compound  space group  method  E_mix (ref. SiSSe and GeSSe, both P21/c) [meV/atom]
SiGe3S4Se4  P1  r2SCAN+D3(BJ)  0.496